Simulation summary

| Formula | Space group | System | Theory | Remark | mh* (harmonic average over directions) [m0] |
|---|---|---|---|---|---|
| La4 N2 O3 | No. 58 | - | DFT-PBE | - | 1.782 |
| C6 Hf1 Si5 | No. 156 | - | DFT-PBEsol | - | 0.800 |
| CdSiCS | P3m1 | -1% uniaxial strain along [0001] | PW91 | - | 0.500 |
| Cs2AgGaCl6 | P-3m1 | - | DFT-PBE | doubtful | 4.849 |